Calculated properties

amorphous Ga-Zn oxide (Ga:Zn = 1:1), O atom (bonded to 1 Ga and 3 Zn; 3.27 Å from the defect) at an O vacancy (charge 0; the missing O was bonded to 1 Ga and 2 Zn; nearest metals Zn at 1.4 Å, Ga at 1.7 Å, Zn at 1.9 Å, Ga at 3.1 Å and Ga at 3.4 Å) by LAK on r²SCAN geometries (remark: such values missed their lab check; a learned potential made the glass) => ¹⁷O QCC (C_Q) 1.52 MHz
Si3Ge (P-4m2) with Ga on 1.56% of the Ge sites (1.9×10²⁰ cm⁻³), ordered alloy, periodic array of neutral dopants, at the undoped r2SCAN lattice, no spin-orbit coupling by LAK on r²SCAN geometries (remark: the same calculation in HSE06 missed its lab check) => optical effective mass of the undoped host at the same hole concentration in the rigid-band approximation 0.328 m₀, unscreened plasma frequency ħω_p (rigid-band model of the undoped host, same hole density) 0.890 eV
single SiSe sheet adopting the SnS crystal structure, relaxed from a polar start by HSE06 on r²SCAN+rVV10 geometries (remark: not checked against measurements; another form is lower than the polar one) => 2D polarisation P<sub>∥</sub> parallel to the layer 597 pC/m, mean effective charge of a metal cation over its polar off-centre shift 4.3 e
cubic tantalum monocarbide (#225), Bi dopant on a Ta site (Bi<sub>Ta</sub>), rich limits set by the pure elements or spontaneous vacancies, ignoring other compounds by RPBE on r²SCAN geometries (remark: not checked against measurements) => Bi impurity formation energy in the Ta-rich limit, referenced to bulk Bi 6.76 eV, Bi impurity formation energy in the C-rich limit, referenced to bulk Bi 6.34 eV